First-principles data

At the HSE06+D3 level, bromoform (CHBr$_3$) (space group P6$_3$, #173) shows a CBM effective mass of 1.73 m_0.
According to rVV10, C$_{11}$H$_{17}$NO$_3$ (space group P1, #1) (remark: doubtful) has a CBM effective mass of 4.88 m_0.
At the DFT-PBEsol level, Ca$_3$AsBrCl$_2$ (space group P4/mmm, #123) shows a CBM effective mass of 0.38 m_0.
At the rVV10 level, C2H18CdN2O12S2 (space group P-1) (+1.6% biaxial strain in the (001) plane, other dimensions held) shows a CBM effective mass of 0.82 m_0.
At the DFT (r2SCAN) level, Ba$_2$Sc$_2$O$_5$ (barium scandium oxide) (space group P2$_1$/c, #14) shows a CBM effective mass of 0.53 m_0.
At the DFT-PBEsol level, Ba$_2$Al$_2$O$_5$ (barium aluminum oxide) (space group P4/mmm, #123) shows a CBM effective mass of 0.63 m_0.
At the hybrid DFT (HSE06) level, K$_3$BrI$_2$ (space group Imm2, #44) shows a CBM effective mass of 0.46 m_0.
According to r²SCAN+rVV10, HfSnPtS6 (space group P-31c) has a CBM effective mass of 1.11 m_0.